LuBrI2 (P21/m, No. 11)
functional: r²SCAN+D3(BJ)
lowest optical phonon at the zone centre (negative if imaginary): 30.25 cm⁻¹
mean electronic relative permittivity: 4.131
long-wavelength refractive index (mean over directions): 2.032

ZrRhPdAu (Pmmm, No. 47)
functional: HSE06
lowest optical phonon at the zone centre (negative if imaginary): 110.5 cm⁻¹

Sr3In2SnGe (Imm2, No. 44)
functional: SevenNet-l3i5 (machine-learned potential)
lowest optical phonon at the zone centre (negative if imaginary): 19.36 cm⁻¹

CaCu5-type SrPt5, under biaxial strain of +1.2% in the (10-10) plane
functional: CHGNet 0.3.0 (machine-learned potential)
lowest optical phonon at the zone centre (negative if imaginary): 43.54 cm⁻¹

C49 titanium disilicide (Cmcm, No. 63), +4.5% axial strain along [001] at fixed cross-section
functional: r2SCAN
lowest optical phonon at the zone centre (negative if imaginary): 184.3 cm⁻¹

SrCa2N2 (P-3m1)
functional: PET-OMat-S+D3(BJ) (machine-learned potential)
lowest optical phonon at the zone centre (negative if imaginary): 92.38 cm⁻¹
mean lattice thermal conductivity at 300 K: 4.299 W/(m K)
lattice thermal conductivity across the c axis at 300 K: 4.464 W/(m K)
lattice thermal conductivity along the c axis at 300 K: 3.970 W/(m K)
mean lattice thermal conductivity at 300 K with a single isotope of each element: 4.315 W/(m K)

TiTa4Mo (C2/m, No. 12)
functional: PET-OMat-S (machine-learned potential)
lowest optical phonon at the zone centre (negative if imaginary): 97.68 cm⁻¹

Hg3PI3 (Pm, No. 6)
functional: r2SCAN
lowest optical phonon at the zone centre (negative if imaginary): 19.77 cm⁻¹

Al4PAs2Sb (R3m, No. 160)
functional: PET-MAD-S 1.6 (machine-learned potential)
lowest optical phonon at the zone centre (negative if imaginary): 51.50 cm⁻¹
mean lattice thermal conductivity at 300 K: 30.73 W/(m K)
lattice thermal conductivity across the c axis at 300 K: 38.04 W/(m K)
mean lattice thermal conductivity at 300 K with a single isotope of each element: 30.98 W/(m K)

beta-diplatinum silicide
functional: SG4
lowest optical phonon at the zone centre (negative if imaginary): 49.36 cm⁻¹

GaAlB2P4 (Amm2, No. 38)
functional: SevenNet-l3i5 (machine-learned potential)
lowest optical phonon at the zone centre (negative if imaginary): 114.7 cm⁻¹

ZrNbMoIr (F-43m, No. 216)
functional: HSE06
lowest optical phonon at the zone centre (negative if imaginary): 170.3 cm⁻¹

tetragonal YC2 (I4/mmm), -2% uniaxial strain along [110]
functional: HISS
lowest optical phonon at the zone centre (negative if imaginary): 326.5 cm⁻¹

ZnMoN2 (P63/mmc, No. 194)
functional: PET-MAD-S 1.6+D3(BJ) (machine-learned potential)
lowest optical phonon at the zone centre (negative if imaginary): 77.91 cm⁻¹

Co2B (I4/mcm), +0.8% biaxial strain in the (001) plane
functional: r2SCAN
lowest optical phonon at the zone centre (negative if imaginary): 159.9 cm⁻¹

In2GaAlP4 (Cm, No. 8), under biaxial strain of -3.6% in the (100) plane
functional: r2SCAN
lowest optical phonon at the zone centre (negative if imaginary): 58.68 cm⁻¹
mean electronic relative permittivity: 8.842
long-wavelength refractive index (mean over directions): 2.974

Ca9Te2Se (C2/m)
functional: PBEsol
lowest optical phonon at the zone centre (negative if imaginary): 43.90 cm⁻¹

CdIn2Te4 (I-42m)
functional: r2SCAN
lowest optical phonon at the zone centre (negative if imaginary): 45.33 cm⁻¹

rutile SnO2 (P42/mnm)
functional: PBEsol
lowest optical phonon at the zone centre (negative if imaginary): 101.9 cm⁻¹

Ba3CaTe4 (Cmmm), -2% biaxial strain in the (001) plane
functional: PBEsol
lowest optical phonon at the zone centre (negative if imaginary): 37.35 cm⁻¹

MgPt2In (I4/mmm), +3% biaxial strain in the (001) plane, other dimensions held
functional: r2SCAN
lowest optical phonon at the zone centre (negative if imaginary): 61.98 cm⁻¹

MgCd2Hg2Te5 (I-4m2, No. 119)
functional: PET-MAD-S 1.6 (machine-learned potential)
lowest optical phonon at the zone centre (negative if imaginary): 17.10 cm⁻¹

scheelite-type calcium molybdate (I41/a, No. 88), (110)-plane biaxial strain: +1%, cell clamped out of plane
functional: MACE-MPA-0 (machine-learned potential)
lowest optical phonon at the zone centre (negative if imaginary): 105.0 cm⁻¹

lanthanum indate (P63/mmc, No. 194)
functional: r2SCAN
lowest optical phonon at the zone centre (negative if imaginary): 70.87 cm⁻¹